O vacancy near the a-Al2O3/monolayer-WSe2 interface, site in the amorphous Al2O3 film, 1.7 Å off interface 1, CN = 3 (Al) | HSE06+D3(BJ) (remark: one site in one model; shallow levels aren't counted; a lower structure may be missing) | energetically favored charge state with EF at the top of the valence band of monolayer WSe2 2 e | charge state with the lowest formation energy for EF at the CBM of ML WSe2 0.00 e
a W vacancy near the interface of h-BN on monolayer WSe2, 3.2 Å into the monolayer WSe2 from interface 2, at a site bonded to 6 Se | HISS (remark: one site in one model; shallow levels aren't counted; includes a wider rearrangement of the stack; the carrier is trapped on other atoms nearby) | energetically favored charge state with EF at the top of the valence band of monolayer WSe2 1 e | charge state with the lowest formation energy for EF at the CBM of ML WSe2 -2 e